Calculated properties

Calculations on Ti5AlSn2 [I4/mcm] with r²SCAN yield a formation energy of -0.41 eV/atom.

Calculations on TaV5W4 [P4/mmm] with r²SCAN yield an absorption of a small sphere in water (400 to 700 nm) of 11 μm²/μm³ and an absorption of a small sphere in water (700 to 1350 nm) of 5.1 μm²/μm³.

With r²SCAN, we obtain for Eu3Ta2N6 [I4/mmm] an electrons per atom (filled shells, N 2p) of 4.0 and a band centre from the Fermi level (filled shells, N 2p) of -2.96 eV.

Calculations on Sc2Au6Zn [P4_2/mnm] with r²SCAN yield a formation energy of -0.61 eV/atom.

With r2SCAN+rVV10, we obtain for Ca3PtBi2 [Pnma] a states at Fermi level with spin-orbit coupling of 0.04 per eV per atom.

With HSE06, we obtain for NaTmS2 [R-3m] (remark: 4f levels left out) a calculated least direct gap of 4.27 eV.

Calculations on Er4Ni2InGe4 [C2/m] with r²SCAN yield an absorption of a small sphere in water (400 to 700 nm) of 13 μm²/μm³ and an absorption of a small sphere in water (700 to 1350 nm) of 4.9 μm²/μm³.

With r2SCAN+U, we obtain for Na2TlCrF8 [Cmmm] a nearest neighbours (Cr–F) of 1.88 Å, a nearest neighbours (Tl–F) of 2.07 Å and a nearest neighbours (Na–F) of 2.22 Å.

With r²SCAN, we obtain for TiMnCo2Ir2In2 [P-4m2] an electrons per atom (filled shells, Ti 3d) of 2.8, a band centre from the Fermi level (filled shells, Ti 3d) of -2.36 eV, an electrons per atom (filled shells, Mn 3d) of 5.6, a band centre from the Fermi level (filled shells, Mn 3d) of -2.52 eV, an electrons per atom (filled shells, Co 3d) of 7.9 and a band centre from the Fermi level (filled shells, Co 3d) of -1.79 eV.

Calculations on IrPtZn4Si2 [P-6m2] with r²SCAN yield a shear modulus of 61.5 GPa, a Young's modulus of 163 GPa, a Poisson ratio of 0.33, a density of 9.87 g/cm³, a hydrostatic bulk modulus of 156 GPa and a universal anisotropy index of 0.98.

With r²SCAN, we obtain for Sr2Ag4In3Sn [P-4m2] a resistivity times mean free path along worst axis of 57.9 ×10⁻¹⁶ Ω m².

With r²SCAN, we obtain for RuCuAl2 [P4/mmm] a formation energy of -0.55 eV/atom.